DFT results

Calculations on Zr2NbIn (space group P4/mmm) with r2SCAN+rVV10 yield a density ρ of 7.68 g/cm3, an energy above the lowest-energy combination of other phases of 44 meV/atom, a cohesive energy (E$_{coh}$) of 5.57 eV/atom and an electronic DOS g(E$_{F}$) of 0.88 per eV per atom.

With r2SCAN+rVV10, we obtain for TlICl (space group I4/mmm, No. 139) a mean atomic volume of 42.5 A^3/atom.

With r2SCAN, from the Fermi surface, we obtain for Th$_{2}$Al$_{2}$C$_{3}$ (space group Pnnm, No. 58) a directionally averaged Drude plasma energy of 0.48 eV.

Calculations on LiMgSb (space group F$\bar{4}$3m, No. 216) with r2SCAN yield a heat of formation of -0.45 eV/atom.

Calculations on Cs$_{2}$Zn$_{2}$AsP (space group P$\bar{6}$m2, No. 187) with r2SCAN+rVV10 with independent particles and HSE06's gap, where absorption reaches 1 per μm (remark: by direct transitions alone, 0.39 eV above the indirect gap) yield a photon energy at which the absorption coefficient reaches 1 μm⁻¹ of 1.35 eV.

With r2SCAN, we obtain for Ag2SrGeS4 (space group I222) a net magnetization of 0.00 μB per atom.

Calculations on KAg3TiSe4 (space group P-43m) with r2SCAN+rVV10 yield a heat of formation of -0.75 eV/atom.

With r2SCAN+rVV10, we obtain for Cs2KSb (space group F-43m) a heat of formation of -0.57 eV/atom.